1. e + SiH₃SiH → SiH₃ + SiH+ + 2e (dissociative ionization, gas phase): ωB97M-V//ωB97X-D3(BJ) (remark: not checked against measurements) thermochemical threshold at 0 K 10.41 eV
2. an In dangling bond (backed by two P and one O) near the interface of Al2O3 on In-terminated InP(001), 0.4 Å into the InP from interface 2, the lower cation-terminated (001) face of InP against Al2O3, total charge 0, reaction: In-H → bare In + H in a nearby bond: HSE06 + transition-state theory with a kT/h prefactor (remark: one path at one site in one model; the bonds that change differ from those named; the products have a lower arrangement; not checked against measurements) log10 of the backward rate constant in s⁻¹, including ZPE correction, at 125 °C 3.0, log10 of the backward rate constant in s⁻¹, including ZPE correction, at 400 °C 7.3
3. gas-phase reaction Hf(tBu)4 → HfH(tBu)3 + Me2C=CH2: transition-state theory on ωB97M-V//PBE0-D3(BJ) (remark: not checked against measurements) log10 of the first-order rate coefficient at the high-pressure limit, in s⁻¹, at 200 °C -3.9, log10 of the first-order rate coefficient at the high-pressure limit, in s⁻¹, at 300 °C -0.9, log10 of the first-order rate coefficient at the high-pressure limit, in s⁻¹, at 400 °C 1.3
4. near-interface Si dangling bond (Ge, O and Si back bonds) with extra Cl in HfO₂/SiO₂/Si₀.₅Ge₀.₅(001) (Si₀.₅Ge₀.₅ strained to Si), 0.6 Å beneath interface 1 in Si₀.₅Ge₀.₅, upper (001) Si₀.₅Ge₀.₅–SiO₂ interface: r2SCAN (remark: one site in one model; shallow levels aren't counted; a lower structure may be missing) stable charge from the valence band maximum to the conduction band minimum of Si₀.₅Ge₀.₅ 0.00 e
5. gaseous Hf(OtBu)3, name: tris(tert-butoxo)hafnium: ωB97X-D3(BJ) zero-point energy E_ZP 10.277 eV
6. Si(100)-(2×1), with one OH and one H on each dimer, and every OH on the same side of the row, reaction O-H* + ZrCl4 → O-ZrCl3* + HCl (first ligand exchange), 1.18 nm² cell: r2SCAN+rVV10 (remark: so low a frequency is only rough) lower bound on the magnitude of the TS imaginary frequency 129 cm^-1
7. gaseous WHBr4: PBE0-D3(BJ) electric dipole moment 0.45 D, E_HOMO -6.42 eV, calculated HOMO–LUMO gap 2.52 eV, zero-point energy (ZPE) 29.9 kJ/mol, standard molar entropy S°_m(298 K) 427 J/(mol K), harmonic wavenumber of the most intense infrared absorption 263 cm^-1
8. PtAg₃ (#221), relaxed using the r2SCAN functional: r2SCAN + Boltzmann transport with a constant mean free path (remark: not checked against measurements) transverse orbital magnetoresistance ratio averaged over three axes for field times mean free path of 100 T nm 1.6 %, transverse orbital magnetoresistance ratio averaged over three axes for field times mean free path of 1000 T nm 23 %, longitudinal Lorentz-force magnetoresistance Δρ/ρ_0 (three-axis mean, B × mean free path = 100 T nm) 0.17 %, longitudinal Lorentz-force magnetoresistance Δρ/ρ_0 (three-axis mean, B × mean free path = 1000 T nm) 2.7 %